Simulation summary

cubic perovskite yttrium orthoaluminate (Pm-3m) by TPSS → hole conductivity effective mass (directional harmonic mean) 0.750 m0
Al3P2As (Imm2) by AM05 → hole conductivity effective mass (directional harmonic mean) 0.310 m0
SnSiO4 (Cmmm), +6.75% [001]/[010] shear strain by rev-vdW-DF2 → hole conductivity effective mass (directional harmonic mean) 1.535 m0, energy relative to the unstrained structure 10.33 meV per atom, τ_shear 4.791 GPa
KSn4P3O12 (R3c) by revTPSS → hole conductivity effective mass (directional harmonic mean) 2.191 m0
YLuAl2O6 (I-42m) by DFT-r2SCAN (remark: doubtful) → hole conductivity effective mass (directional harmonic mean) 1.314 m0
SnSi3O8 (C2/m), -3% biaxial strain in the (010) plane, other dimensions held by DFT-PBE → hole conductivity effective mass (directional harmonic mean) 1.291 m0, energy relative to the unstrained structure 29.70 meV per atom, average in-plane stress (tensile positive) -18.48 GPa
antimony selenide (Sb2Se3) (Pnma), +3% strain along [010], no Poisson relaxation by PBE+D3(BJ) → hole conductivity effective mass (directional harmonic mean) 0.412 m0, energy relative to the unstrained structure 5.514 meV per atom, applied uniaxial stress (σ > 0 for tension) 2.221 GPa
PbSnSSe (Amm2), uniaxial [100] strain of -0.8% by rev-vdW-DF2 → hole conductivity effective mass (directional harmonic mean) 0.140 m0, energy relative to the unstrained structure 0.298 meV per atom, applied uniaxial stress (σ > 0 for tension) -0.429 GPa
LaYGa2O6 (R32), under an applied pressure of 15 GPa by DFT (LDA) → hole conductivity effective mass (directional harmonic mean) 1.513 m0
Sr3Hf2SnO9 (P4/mmm) by DFT-PBEsol → hole conductivity effective mass (directional harmonic mean) 1.285 m0
SnSSe (P-3m1), (0001) biaxial strain, ε = +0.5% by PBE+D3(BJ) (remark: doubtful) → hole conductivity effective mass (directional harmonic mean) 0.689 m0
BaPbHf2O6 (P4/mmm), ε_biax = -2.4% in the (001) plane, all other strains zero by vdW-DF (remark: doubtful) → hole conductivity effective mass (directional harmonic mean) 0.540 m0
HfGe2SiO8 (Pm) by DFT-r2SCAN → hole conductivity effective mass (directional harmonic mean) 1.587 m0
SiGe (Cm), (001) biaxial strain, ε = +1% by r2SCAN+rVV10 → hole conductivity effective mass (directional harmonic mean) 0.154 m0, energy relative to the unstrained structure 2.628 meV per atom, average in-plane stress (tensile positive) 1.969 GPa
PbS2O5 (P21/c), +3% biaxial strain in the (001) plane, other dimensions held by TPSS → hole conductivity effective mass (directional harmonic mean) 1.757 m0
LaYO3 (Cm), -1% biaxial strain in the (001) plane by DFT (LDA) (remark: doubtful) → hole conductivity effective mass (directional harmonic mean) 1.892 m0